## Au1 Ir1 Sn4(101) in P4/mmm, #123, 15.0-Å-thick slab
OFR2 results
workfunction: 4.15 eV

## Mg1 Se2 in R-3m, #166, neutral Se on the Mg site (Se_Mg), supercell size: 24 atoms, chemical potential limit: Se-rich
HSE06 results
remark: doubtful: it includes the strain energy of another functional's geometry
formation energy: 2.55 eV